DFT results

* monoclinic ordered TiSe<sub>0.75</sub>Te<sub>1.25</sub> (Pm, No. 6), using the Mo<sub>4</sub>Se<sub>3</sub>Te<sub>5</sub> cell parameters: r²SCAN+D3(BJ) electronic DOS in a window of about ±0.4 eV centered on the Fermi energy 0.441 states/eV per atom
* trigonal platinum antimonide (PtSb<sub>2</sub>) (P31m, No. 157), using the PtBi<sub>2</sub> cell parameters: WC electronic DOS in a window of about ±0.4 eV centered on the Fermi energy 0.438 states/eV per atom